DFT results

gaseous ZrF, name: zirconium monofluoride by ωB97X-D3(BJ) (remark: a ground state's spin is unsure) -> Zr–F separation 1.863 angstrom
Cl⁻ formation from gaseous RhOCl2 by electron-induced ion-pair dissociation, leaving RhOCl⁺ by ωB97M-V//ωB97X-D3(BJ) (remark: not checked against measurements; a ground state's spin is unsure) -> thermochemical onset at 0 K 9.09 eV
Ge in P63/mmc, #194, prism-plane stacking fault with (11-20) fault plane, with a shift of 1/2[1-101] by DFT (r2SCAN) -> excess volume per unit fault area, ΔV/A 0.207 angstrom
zinc blende AlSb, germanium on the aluminum site (Ge_Al), charge +1, no free-carrier scattering by r2SCAN + T-matrix and Boltzmann transport (remark: this method missed its lab check on dopants that give free carriers; the defect's scattering is probably a little low) -> defect density required to reduce the lattice thermal conductivity by 10% at room temperature 1.8e+19 cm^-3, defect density required to reduce the lattice thermal conductivity by 50% at room temperature 2.7e+20 cm^-3
bare Pt(111) slab, reaction Ru(tmm)(CO)3 → Ru(tmm)(CO)2* + CO* (Ru(tmm)(CO)3 = tricarbonyl(trimethylenemethane)ruthenium) at a full inhibitor layer of ethanol (bound by EtOH → C2H5O* + ½ H2; 4.2 per nm²), 1.67 nm² cell by rev-vdW-DF2//r2SCAN+rVV10 (remark: not checked against measurements; the reference layer relaxed to a lower form) -> E(adsorbed products) − E(separated reactants) 0.14 eV
Au in Fm-3m, #225, isolated [110] nanowire with a diameter of 0.73 nm, made, 7 atoms per repeat by PBEsol + non-self-consistent spin-orbit coupling on rescaled r2SCAN geometries -> N(EF) 0.372 states/(eV atom)
InGaZnO4 with an amorphous structure, Zn atom (bonded to 4 O; 3.28 Å from the defect) at interstitial H (charge -1; as H on metal; nearest metals In at 1.9 Å, In at 2.0 Å, Zn at 3.3 Å, Zn at 3.3 Å and Ga at 3.3 Å) by HSE06 on r2SCAN geometries (remark: such values missed their lab check; a learned potential made the glass; usually not the lowest form at this charge; the sign means little, as η is near 1) -> nuclear quadrupole coupling constant C_Q of ⁶⁷Zn -9.2 MHz
3-atom Mo cluster on bare β-Si3N4(0001), lowest flat-lying form by r2SCAN+rVV10 (remark: the surface is metastable, as it has a lower form) -> smallest Mo-Mo separation within the cluster 2.41 angstrom, shortest bond length to surface N 1.97 angstrom, net Bader charge of the cluster 1.82 e, cluster net spin magnetic moment from Hirshfeld analysis 1.7 Bohr magnetons, adhesion energy from a single-point free-cluster reference at the supported geometry (positive if bound) 12.03 eV
cubic AlP, beryllium on the aluminum site (Be_Al), charge -1, no free-carrier scattering, 1e20 defects/cm³ by HSE06 (partly with r2SCAN force constants) + T-matrix and Boltzmann transport (remark: the same calculation in r2SCAN missed its lab check on dopants that give free carriers; the defect's scattering is probably a little low) -> 300 K lattice thermal conductivity with phonon MFPs boundary-limited to 20 nm 12.5 W/m-K, 300 K lattice thermal conductivity with phonon MFPs boundary-limited to 100 nm 28.7 W/m-K, 300 K lattice thermal conductivity with phonon MFPs boundary-limited to 1000 nm 56.1 W/m-K
bare Ru(0001) slab, (cyclopentadienyl)tris(dimethylamido)hafnium adsorbed on a full inhibitor layer of bis(dimethylamino)dimethylsilane (bound by SiMe2(NMe2)2 → SiC6H17N2* + ½ H2; 1.9 per nm²), 1.57 nm² cell by r2SCAN+rVV10 (remark: not checked against measurements) -> adsorption energy for molecular (undissociated) adsorption, negative if favorable -0.80 eV
elementary step CH3NCH* + O* → CH3NC* + OH* on Mo(111) by rev-vdW-DF2 -> C-H bond length in the transition state (breaking bond) 1.36 angstrom, H-O bond length in the transition state (forming bond) 1.29 angstrom, imaginary frequency of the transition state (magnitude, rigid slab) 1351 1/cm, Bader charge on the adsorbate in the transition state (net) -1.90 e, ΔE_ZPE‡ for the forward reaction -0.10 eV
O-covered TiN(111) (1 ML O in the sites the next N layer would occupy), 1/3 of the O carrying H, tricarbonyl(1,3-cyclohexadiene)ruthenium adsorbed, 0.93 nm² cell, gas at 10 Pa by transition-state theory on r2SCAN+rVV10 (remark: not checked against measurements) -> log10 of the equilibrium fractional coverage by the intact molecule at 250 °C, ignoring reactions -6.5